Calculated properties

alpha-GaN, nearest-neighbor Li(Ga)–Ca(Ga) pair, charge -2, spin 1/2, about Cs symmetry, nucleus: Ga with 4 N at 1.90 to 1.96 Å, 1.9 Å from the atom with the most spin, mean of 2 alike / PBEsol on HSE06 geometries / ⁶⁹Ga nuclear quadrupole coupling eQV_zz/h: -11.0 MHz / net spin within the atom's Voronoi cell: -0.002 electrons